DFT results

[rev-vdW-DF2] bare anatase TiO2(101), ordered monolayer of the amine C6H7N (R-NH2 → RNH2*, R = phenyl), 2.58 molecules per nm², 1 per cell: mean count of surface attachment bonds = 1 per molecule, N(molecule)–Ti(surface) bond length = 2.36 Å
[r²SCAN] O2 interstitial in amorphous In-Ga oxide with a cation ratio of In:Ga = 2:1, charge -2, as a peroxide ion, with O bonded to Ga at 1.90 Å, In at 2.32 Å, and O bonded to Ga at 1.87 Å, In at 2.33 Å (remark: a learned potential made the glass): bond distance R_O–O = 1.462 Å, harmonic wavenumber of the highest localised defect vibration (host immobilised) = 897 cm-1, Bader charge averaged over those O atoms = -0.71 e
[r²SCAN] a-InGaZnO (In:Ga:Zn = 4:2:3), O atom (bonded to 2 In and 1 Ga at 1.91 to 2.16 Å), non-defective cell, melt-quench realization 4 (remark: such values missed their lab check; a learned potential made the glass): nuclear quadrupole coupling constant C_Q of ¹⁷O = 3.86 MHz, quadrupolar asymmetry parameter ηQ = 0.37
[scalar-relativistic r2SCAN] isolated neutral Ti–Ru atom pair, state: lowest found, ratio: interaction energy / unscreened nuclear repulsion energy (remark: not checked against measurements; r2SCAN's free Ti atom has a configuration that isn't the lowest in CCSD(T)): screening function at r = 1.5 Å = -4.88e-05, screening function at r = 1.6 Å = -0.000376